Calculated properties

| Crystal | Space group | Case | expt. | Functional | Remark | Result |
|---|---|---|---|---|---|---|
| alpha-SnO | P4/nmm | sheet, 1 layer | - | PBE+D3(BJ) | - | average distance from each atom to its closest neighbor 2.247 Å; distance between the outermost atomic planes 2.371 Å; unit cell dimension a 3.817 Å |
| SnCdSb$_{2}$ | R3m | (11$\bar{2}$0) face, 6.9-Å-thick slab | - | DFT (PBE) | - | work function 4.74 eV |
| NiPd$_{2}$IrGe$_{2}$ | P$\bar{4}$m2 | (0 0 1) face, 19.3-Å-thick slab | - | DFT (PBE) | - | average distance from each atom to its closest neighbor 2.483 Å; slab thickness between the outermost nuclei 17.15 Å; minimum nearest-neighbour distance 2.446 Å |
| GaB$_{2}$As$_{3}$ | Imm2 | (1 0 0) face, 5.4-Å-thick slab | - | r2SCAN meta-GGA | - | surface formation energy 1.02 J/m^2 |
| GeC$_{5}$Si$_{2}$ | Cm | (0 1 0) face, 4.5-Å-thick slab | - | r2SCAN meta-GGA | - | work function 5.26 eV |
| CdCuAl4O8 | F-43m | - | - | DFT (PBE) | - | maximum spin magnetic moment on a single atom 0.597 μ_B; energy relative to the composition-weighted average of CuAl$_{2}$O$_{4}$ and CdAl$_{2}$O$_{4}$ in their I41/amd forms 16.46 meV atom⁻¹ |
| Pt2GeSi | P21/c | - | - | r²SCAN+rVV10 | doubtful: it includes the strain energy of another functional's geometry | ΔH$_{f}$ -0.58 eV atom⁻¹ |
| MoWS$_{3}$Se | Pm | - | - | HSE06@PBE | - | theoretical minimum direct band gap 2.012 eV |
| 3R-Nb$_{2}$CS$_{2}$ | - | sheet, 2-layer-thick film | - | DFT-LDA | - | average DOS within approximately ±0.2 eV of the Fermi level 0.302 states/eV per atom |
| NbP | I4$_{1}$md | (1 1 0) face, 5.9-Å-thick slab | - | DFT (PBEsol) | - | average distance from each atom to its closest neighbor 2.452 Å; slab thickness between the outermost nuclei 4.767 Å; minimum nearest-neighbour distance 2.363 Å |
| TaSi$_{2}$ | I4/mmm | (0 0 1) face, 8.2-Å-thick slab | - | PET-OMAD-S (machine-learned potential) | - | surface formation energy 2.15 J/m^2 |
| Zn$_{2}$HgCdS$_{4}$ | P3m1 | - | - | DFT (PBEsol) | - | CBM effective mass 0.11 m_e |
| AlIn$_{5}$P$_{6}$ | Pm | - | - | DFT (PBE) | - | theoretical bandgap 0.77 eV |
| Al$_{4}$Ni$_{3}$Pt | Cmmm | (1 0 0) face, 8.7-Å-thick slab | - | DFT (PBEsol) | - | average DOS within approximately ±0.2 eV of the Fermi level 0.501 states/eV per atom |
| novgorodovaite (CaCH$_{2}$O$_{3}$Cl) | - | neutral vacancy on the Cl sublattice (V$_{Cl}$), periodic cell with 32 atoms | - | PBE+D3 | - | theoretical widest DOS gap near the Fermi level E$_{F}$ 3.213 eV; theoretical E$_{gap}$ (HOMO-LUMO) 0.000 eV |
| Fe$_{3}$N | P6$_{3}$22 | - | a = 4.7, c = 4.38 Å (ε) | DFT (PBEsol) | - | unit cell dimension a 4.579 Å; lattice parameter c 4.264 Å |